Calculated properties

| compound | space group | system | method | remark | result |
|---|---|---|---|---|---|
| tetragonal tungstia | P4/nmm | +2% uniaxial strain along [110] | PET-MAD-S 1.6 (machine-learned potential) | - | strain energy per atom 7.550 meV per atom; stress along the uniaxial loading direction (positive for tension) 8.510 GPa |
| orthorhombic ordered Sn$_{0.5}$Ge$_{0.25}$Si$_{0.25}$O$_{2}$ | Cmmm | -2% uniaxial strain along [010] | MACE-MPA-0+D3(BJ) (machine-learned potential) | - | strain energy per atom 5.721 meV per atom; stress along the uniaxial loading direction (positive for tension) -9.086 GPa |
| trigonal ordered Mg$_{0.2}$Zn$_{0.8}$O | P3m1 | -1% biaxial strain in the (0001) plane | MACE-MPA-0 (machine-learned potential) | - | strain energy per atom 1.680 meV per atom; mean in-plane stress (negative in compression) -2.204 GPa |
| trigonal ordered Hg$_{0.5}$Cd$_{0.5}$S$_{0.5}$Te$_{0.5}$ | P3m1 | +0.75% uniaxial strain along [11-20] | PBEsol | - | strain energy per atom 0.157 meV per atom; stress along the uniaxial loading direction (positive for tension) 0.280 GPa |
| Zr2CN | R-3m | -1% biaxial strain in the (0001) plane | PET-MAD-S 1.6 (machine-learned potential) | - | strain energy per atom 3.664 meV per atom; mean in-plane stress (negative in compression) -4.717 GPa |
| tetragonal KCdSb | P4/nmm | -3% biaxial strain in the (001) plane, other dimensions held | r2SCAN | - | strain energy per atom 14.16 meV per atom; mean in-plane stress (negative in compression) -2.371 GPa |
| tetragonal ordered BaZr$_{0.5}$Ti$_{0.5}$O$_{3}$ | P4/mmm | -0.5% biaxial strain in the (100) plane | PET-MAD-S 1.6 (machine-learned potential) | - | strain energy per atom 0.765 meV per atom; mean in-plane stress (negative in compression) -1.782 GPa |
| tetragonal PdHgPb$_{4}$ | I422 | +1% uniaxial strain along [001] | PET-OMat-S (machine-learned potential) | - | strain energy per atom 0.725 meV per atom; stress along the uniaxial loading direction (positive for tension) 0.818 GPa |
| W2MoO9 | Cmmm | +1.6% uniaxial strain along [001], other dimensions held | PBE | - | strain energy per atom 5.921 meV per atom; stress along the uniaxial loading direction (positive for tension) 7.894 GPa |
| Ga2AlPAs2 | P3m1 | +2.4% uniaxial strain along [0001] | GFN1-xTB (tight binding) | - | strain energy per atom 3.888 meV per atom; stress along the uniaxial loading direction (positive for tension) 2.323 GPa |
| cubic ordered InSb$_{0.25}$P$_{0.75}$ | P$\bar{4}$3m | +4.5% biaxial strain in the (001) plane | GFN1-xTB (tight binding) | - | strain energy per atom 19.83 meV per atom; mean in-plane stress (negative in compression) 2.483 GPa |
| orthorhombic Ge$_{5}$Si | Imm2 | +0.75% biaxial strain in the (001) plane | GFN1-xTB (tight binding) | - | strain energy per atom 0.894 meV per atom; mean in-plane stress (negative in compression) 0.793 GPa |
| WMo3Se8 | Pmm2 | +1.5% uniaxial strain along [100] | rev-vdW-DF2 | - | strain energy per atom 2.215 meV per atom; stress along the uniaxial loading direction (positive for tension) 2.371 GPa |
| monoclinic SnSSe | P2$_{1}$/m | -1.6% biaxial strain in the (100) plane | PBE+D3(BJ) | - | strain energy per atom 5.251 meV per atom; mean in-plane stress (negative in compression) -2.250 GPa |
| tetragonal KMgSb | P4/nmm | -1.5% biaxial strain in the (001) plane | PET-MAD-S 1.6 (machine-learned potential) | - | strain energy per atom 2.322 meV per atom; mean in-plane stress (negative in compression) -0.797 GPa |
| diantimony trisulfide | - | sheet, -0.5% biaxial strain in its plane | SCAN | - | strain energy per atom 0.861 meV per atom; average in-plane stress (tensile positive) -0.548 N/m |
| orthorhombic Cd$_{2}$ZnS$_{2}$Se | Imm2 | -2.4% uniaxial strain along [010] | Stillinger-Weber (force field) | - | strain energy per atom 3.984 meV per atom; stress along the uniaxial loading direction (positive for tension) -2.157 GPa |
| orthorhombic B$_{5}$N$_{2}$P$_{3}$ | Imm2 | +3% biaxial strain in the (010) plane, other dimensions held | PBE | - | strain energy per atom 25.25 meV per atom; mean in-plane stress (negative in compression) 14.14 GPa |
| rhombohedral ordered Mg$_{0.2}$Zn$_{0.8}$S | R3m | -3.6% uniaxial strain along [11-20], other dimensions held | CHGNet 0.3.0 (machine-learned potential) | - | strain energy per atom 7.838 meV per atom; stress along the uniaxial loading direction (positive for tension) -3.387 GPa |
| hexagonal Ca$_{5}$As$_{3}$H | P6$_{3}$/mcm | -2% biaxial strain in the (0001) plane | MACE-MPA-0+D3(BJ) (machine-learned potential) | - | strain energy per atom 8.430 meV per atom; mean in-plane stress (negative in compression) -3.099 GPa |
| cubic trimagnesium diarsenide | Pn$\bar{3}$m | +0.8% biaxial strain in the (001) plane | PET-OMat-S+D3(BJ) (machine-learned potential) | - | strain energy per atom 0.983 meV per atom; mean in-plane stress (negative in compression) 0.850 GPa |
| PtPdSi2 | Pmc21 | +3.6% biaxial strain in the (010) plane, other dimensions held | PBE | doubtful | strain energy per atom 38.48 meV per atom |
| orthorhombic Nb$_{3}$Ru$_{2}$Al$_{7}$ | Fmmm | -1.5% biaxial strain in the (100) plane, other dimensions held | MACE-MPA-0 (machine-learned potential) | - | strain energy per atom 8.274 meV per atom; mean in-plane stress (negative in compression) -5.707 GPa |
| monoclinic MnFe$_{4}$Co$_{3}$ | Pm | -1% uniaxial strain along [001] | PET-OMat-S (machine-learned potential) | - | strain energy per atom 0.996 meV per atom; stress along the uniaxial loading direction (positive for tension) -2.823 GPa |